Task: estimate the r²SCAN result for trigonal CaAgAu₂Al₂ [P3̄m1, #164].
Answer: enthalpy of formation -0.5 eV/atom

Task: estimate the r²SCAN result for orthorhombic PbCu₂(SeO₃)₂Br₂ [Cmcm, #63].
Answer: crystal density 5.35 g/cm³

Q: What does r2SCAN+U give for triclinic YMnGeO₅ [P1̄, #2]?
A: The ratio of bulk to shear moduli (K/G) is 2.45, the speed of sound (longitudinal) is 6.52 km/s, the transverse sound velocity is 3.35 km/s, the average elastic wave velocity vm is 3.75 km/s, the Debye temperature (ΘD) is 490 K and the minimum lattice thermal conductivity is 1.4 W/m-K.

Task: estimate the r2SCAN+U result for triclinic NiRhF₄ [P1̄, #2].
Answer: elastic constant C45 -12.0 GPa, elastic constant C46 -6.8 GPa and elastic constant C56 -14.7 GPa

Q: What does r²SCAN give for Ca2Pd4Ga3Al [P-4m2]?
A: The mean atoms-in-molecules (AIM) basin volume for Ca is 13.9 Å3, the mean atoms-in-molecules (AIM) basin volume for Pd is 24.3 Å3, the mean atoms-in-molecules (AIM) basin volume for Ga is 17.1 Å3 and the mean atoms-in-molecules (AIM) basin volume for Al is 9.8 Å3.

Task: estimate the r2SCAN+rVV10 result for Tl3ZrBr6 [P21/c].
Answer: Tl 6s orbital occupancy per atom 1.9, occupied Tl 6s band center relative to the valence band maximum -5.97 eV, Tl 6p orbital occupancy per atom 0.8, Zr 4d orbital occupancy per atom 2.7, Br 4p orbital occupancy per atom 5.4 and occupied Br 4p band center relative to the valence band maximum -4.35 eV

Q: What does HSE give for tetragonal BaSn₂P₂ [P4₂mc, #105]?
A: The calculated smallest direct gap is 1.57 eV, the calculated band-gap energy (incl. SOC) is 1.37 eV and the calculated lowest direct bandgap including spin-orbit interaction is 1.57 eV.

Q: What does r²SCAN give for Bi3O5 [C2/m]?
A: The elastic constant C44 is 33.7 GPa, the elastic constant C55 is 53.3 GPa, the elastic constant C66 is 15.4 GPa, the elastic constant C15 is -14.9 GPa, the elastic constant C25 is -18.3 GPa and the elastic constant C35 is -38.1 GPa.